Computed values

1. zirconium nickel antimonide (ZrNiSb) (space group Pnma), relaxed using the r2SCAN functional, b the shortest axis and c the longest: LAK Fermi velocity averaged over the Fermi surface 3.56 ×10⁵ m/s
2. chromium boride (Cr5B3) (space group I4/mcm), r²SCAN geometry: LAK Fermi velocity averaged over the Fermi surface 3.41 ×10⁵ m/s
3. Pd3Si (space group Pnma), r2SCAN structure, axes c < a < b: r²SCAN Fermi velocity averaged over the Fermi surface 4.83 ×10⁵ m/s
4. L12 Pt3Zn (space group Pm-3m), r²SCAN geometry: LAK Fermi velocity averaged over the Fermi surface 5.98 ×10⁵ m/s
5. rhodium arsenide (Rh2As) (space group Fm-3m), r²SCAN geometry: r2SCAN with spin–orbit coupling Fermi velocity averaged over the Fermi surface 8.31 ×10⁵ m/s
6. intermetallic Mg2Hg (space group Pnma), relaxed using the r2SCAN functional, b the shortest axis and c the longest: r²SCAN Fermi velocity averaged over the Fermi surface 10.5 ×10⁵ m/s
7. intermetallic Ta3Be2 (space group P4/mbm), r²SCAN geometry: r²SCAN Fermi velocity averaged over the Fermi surface 4.41 ×10⁵ m/s
8. Zr3Au2Al (space group Fd-3m), r2SCAN structure: HSE06 Fermi velocity averaged over the Fermi surface 2.47 ×10⁵ m/s